First-principles data

TiPtSi (010) surface (Pnma), 7.6 Å film by PBEsol => work function Φ 4.72 eV
BaSrTi₂O₆ (Fm3̄m) by GW (G0W0@PBE) => calculated VBM–CBM gap 3.29 eV; vs experiment: Ba0.5Sr0.5TiO3 (alloy, Pm-3m): optical gap = 3.2 eV (film, spin-coated at 8000 rpm on Si(100), annealed 850 C, reflectance Tauc plot)
YAl₃P₄ (Cm) by vdW-DF-C09 => atomic volume 23.1 Å³/atom
BeZnSnGeP₄ (100) surface (I4̄), 13.5 Å film by PBEsol => EA 4.85 eV
GaAlN₂ (110) surface (P4/mmm), 14.5 Å film by PBE0@PBE => VBM depth below vacuum 5.49 eV
InAlAsBi (R3m) by PBE => atomic volume 31.3 Å³/atom
KSbO₃ (R3̄) by r2SCAN (remark: doubtful: it includes the strain energy of another functional's geometry) => E_form -1.77 eV per atom
Bi₃SbTe₄Se₂, freestanding sheet by PBE (remark: doubtful) => VBM depth below vacuum 5.33 eV